Formula, Space group, Theory, Remark, E_f [eV/atom]
ordered SrZr0.5Ti0.5O3, Pmm2, MACE-MPA-0 (machine-learned potential), -, -3.3
ordered Zn0.25Hg0.75S, Cm, DFT-PBE, -, -0.3
ordered Mg0.5Zn0.5Cl2, Cmmm, PBE+D3, -, -1.5
ordered Sn0.5Ge2.5C, P3m1, MACE-MPA-0 (machine-learned potential), doubtful: it includes the strain energy of another functional's geometry, 0.4